First-principles data

W2MoVS8 (Pmm2) | r2SCAN meta-GGA | N(E) within ~0.4 eV of EF 0.222 states/eV per atom
gamma-iron orthosilicate | GGA-PBEsol | N(E) within ~0.4 eV of EF 0.406 states/eV per atom | spin polarisation in the vicinity of the Fermi level -99.52 % | max. atomic spin moment ms 3.564 μB [experiment: Fe2SiO4 (fayalite, Pnma): ordered moment = 3.88 μB (for Fe, 10 K, M1 site, canted, neutron diffraction)]